DFT results

Compound & Space group & Functional & Remark & Result \\
\hline
YSc4AlIn2N8 & Pm & PBE & - & volume per atom 12.0 Å³ per atom \\
BiSb3Te6 & Pm & r2SCAN+D4 & doubtful: it includes the strain energy of another functional's geometry & E$_{form}$ -0.16 eV/atom \\